Simulation summary

Within SevenNet-0 (machine-learned potential), orthorhombic W<sub>2</sub>Cr<sub>3</sub>V (space group Amm2) is found to have a G<sub>H</sub> of 16.30 GPa, a modulus of elasticity (Hill average) of 47.81 GPa, a frequency of the highest optical mode at Γ in the computed cell of 227.6 1/cm, an excess enthalpy over a mechanical mixture of I4/mmm V<sub>2</sub>W and I4/mmm Cr<sub>2</sub>W of -19.97 meV per atom, a Hill-averaged Poisson ratio of 0.466 and a longitudinal sound velocity v<sub>l</sub> (polycrystalline) of 4.676 km s⁻¹.

Within PET-OMAD-S (machine-learned potential), orthorhombic PbGe<sub>5</sub>SiC (space group Pmm2) is found to have a G<sub>H</sub> of 37.47 GPa, a modulus of elasticity (Hill average) of 95.47 GPa, a frequency of the highest optical mode at Γ in the computed cell of 581.1 1/cm, an excess enthalpy over a mechanical mixture of Pmm2 PbGe<sub>5</sub>Si<sub>2</sub> and Pmm2 PbGe<sub>5</sub>C<sub>2</sub> of 33.33 meV per atom, a Hill-averaged Poisson ratio of 0.274 and a longitudinal sound velocity v<sub>l</sub> (polycrystalline) of 4.448 km s⁻¹.

AlGaB2Sb3As (space group Pm) was studied in SevenNet-l3i5 (machine-learned potential), where its G<sub>H</sub> equals 25.94 GPa, its modulus of elasticity (Hill average) equals 67.96 GPa, its frequency of the highest optical mode at Γ in the computed cell equals 522.8 1/cm, its excess enthalpy over a mechanical mixture of Pm AlB<sub>3</sub>Sb<sub>3</sub>As and Pm AlGa<sub>3</sub>Sb<sub>3</sub>As equals 66.16 meV per atom, its Hill-averaged Poisson ratio equals 0.310 and its Vickers hardness (empirical model) equals 3.916 GPa.

trigonal InVNbC (space group P-3m1) was studied in PET-OMAD-S (machine-learned potential), where its G<sub>H</sub> equals 89.08 GPa, its modulus of elasticity (Hill average) equals 222.5 GPa, its C<sub>11</sub> equals 259.6 GPa, its C<sub>12</sub> equals 80.05 GPa, its C<sub>13</sub> equals 98.55 GPa and its C<sub>33</sub> equals 257.9 GPa.